DFT results

Formula	Space group	Theory	Remark	Mixing enthalpy with respect to P63/mmc TiO2 and P63/mmc GeO2 [meV per atom]
TiGeO4	P63mc	PET-OMat-S (machine-learned potential)	doubtful: the cell and its end members may not have kept one structure	-61.70
Ti3GeO8	P3m1	WC	doubtful: the cell and its end members may not have kept one structure	-38.74